Calculations on the gas-phase reaction [Hf(OiPr)4]2 → 2 Hf(OiPr)4 with r2SCAN-D4//PBE0-D3(BJ) (remark: not checked against measurements) yield an enthalpy change of dissociation at 298 K of 151.9 kJ mol⁻¹.
Calculations on the gas-phase reaction [Zn(OiPr)2]2 → 2 Zn(OiPr)2 with ωB97M(2)//PBE0-D3(BJ) (remark: not checked against measurements) yield an enthalpy change of dissociation at 298 K of 178.6 kJ mol⁻¹.
Calculations on the gas-phase reaction [Y(NEt2)3]2 → 2 Y(NEt2)3 with r2SCAN-D4//PBE0-D3(BJ) (remark: not checked against measurements) yield an enthalpy change of dissociation at 298 K of 200.9 kJ mol⁻¹.
Calculations on the gas-phase reaction [BeEt2]2 → 2 BeEt2 with ωB97M-V//PBE0-D3(BJ) in PySCF (remark: not checked against measurements) yield an enthalpy change of dissociation at 298 K of 94.8 kJ mol⁻¹.
Calculations on the gas-phase reaction [AlH2(NEt2)]2 → 2 AlH2(NEt2) with r2SCAN-D4//PBE0-D3(BJ) (remark: not checked against measurements) yield an enthalpy change of dissociation at 298 K of 235.3 kJ mol⁻¹.
With CCSD(T)//PBE0-D3(BJ), we obtain for the gas-phase reaction [V(OH)4]2 → 2 V(OH)4 (remark: not checked against measurements; a ground state's spin is unsure) an enthalpy change of dissociation at 298 K of 110.8 kJ mol⁻¹.
Calculations on the gas-phase reaction [Al(vinyl)Cl2]2 → 2 Al(vinyl)Cl2 with CCSD(T)//PBE0-D3(BJ) (remark: not checked against measurements) yield an enthalpy change of dissociation at 298 K of 118.6 kJ mol⁻¹.
With ωB97M-V//PBE0-D3(BJ), we obtain for the gas-phase reaction [InEtCl2]2 → 2 InEtCl2 an enthalpy change of dissociation at 298 K of 138.5 kJ mol⁻¹, a reaction free energy at 298 K and 1 bar of 79 kJ mol⁻¹, a reaction free energy at 500 K and 1 bar of 36 kJ mol⁻¹ and a reaction free energy at 700 K and 1 bar of -6 kJ mol⁻¹.
With CCSD(T)//PBE0-D3(BJ), we obtain for the gas-phase reaction [Sr(OH)2]2 → 2 Sr(OH)2 (remark: not checked against measurements) an enthalpy change of dissociation at 298 K of 265.1 kJ mol⁻¹.
Calculations on the gas-phase reaction [AlMe2(OMe)]2 → 2 AlMe2(OMe) with r2SCAN-D4//PBE0-D3(BJ) (remark: not checked against measurements) yield an enthalpy change of dissociation at 298 K of 244.8 kJ mol⁻¹.
Calculations on the gas-phase reaction [ZnMeBr]2 → 2 ZnMeBr with PBE0-D3(BJ) (remark: not checked against measurements) yield an enthalpy change of dissociation at 298 K of 62.5 kJ mol⁻¹ and a ΔS(298 K, 1 bar) for the reaction of 113 J/(mol K).
Calculations on the gas-phase reaction Zr2Cl8 → 2 ZrCl4 with RPBE//PBE0-D3(BJ) (remark: not checked against measurements) yield a ΔHd at 298 K (dissociation) of -22.5 kJ mol⁻¹.
Calculations on the gas-phase reaction [AlEtCl2]2 → 2 AlEtCl2 with PBE0-D3(BJ) yield an enthalpy change of dissociation at 298 K of 137.7 kJ mol⁻¹ and a ΔS(298 K, 1 bar) for the reaction of 202 J/(mol K).
Calculations on the gas-phase reaction [GaH2(OEt)]2 → 2 GaH2(OEt) with ωB97M-V//PBE0-D3(BJ) (remark: not checked against measurements) yield an enthalpy change of dissociation at 298 K of 191.9 kJ mol⁻¹, a reaction free energy at 298 K and 1 bar of 131 kJ mol⁻¹, a reaction free energy at 500 K and 1 bar of 88 kJ mol⁻¹ and a reaction free energy at 700 K and 1 bar of 46 kJ mol⁻¹.
With PBE0-D3(BJ), we obtain for the gas-phase reaction [InHCl2]2 → 2 InHCl2 (remark: not checked against measurements) an enthalpy change of dissociation at 298 K of 124.3 kJ mol⁻¹ and a ΔS(298 K, 1 bar) for the reaction of 170 J/(mol K).
With ωB97M(2)//PBE0-D3(BJ), we obtain for the gas-phase reaction [Sb(OSiMe3)3]2 → 2 Sb(OSiMe3)3 (remark: not checked against measurements; the dimer is a loose pair) an enthalpy change of dissociation at 298 K of 62.7 kJ mol⁻¹.